Simulation summary

[PBEsol on HSE06 geometries] monoclinic HfO2 [P21/c], La on Hf's site next to interstitial Li, charge +2, spin 1, about C1 symmetry: net spin on all the Hf atoms = -0.04 electrons, net spin on all the La atoms = 0.05 electrons, net spin on all the Li atoms = 0.00 electrons, net spin on all the O atoms = 2.00 electrons
[DD-PBE0 on HSE06 geometries] HfZrO4 [Pc], La on Hf's site next to Y on Hf's site, polar orthorhombic phase, Hf and Zr in alternate (001) planes, charge -1, spin 1/2, about C1 symmetry (remark: this charge is never the stable one): net spin on all the Hf atoms = -0.01 electrons, net spin on all the La atoms = 0.03 electrons, net spin on all the O atoms = 0.98 electrons, net spin on all the Y atoms = -0.01 electrons, net spin on all the Zr atoms = -0.01 electrons